formula & method & distance to the closest V atom at the transition state for the easiest surface hop [angstrom] & saddle-point height over the outermost atom of the clean surface, lowest-energy hopping path [angstrom] & Bader charge at the saddle point of the lowest-barrier hop [e] & absolute Hirshfeld spin moment of the adatom at the saddle point of the easiest hop [μ_B] \\
\hline
Ta adatom on V(110) & PBEsol & 2.33 & 1.76 & -0.17 & 0.00 \\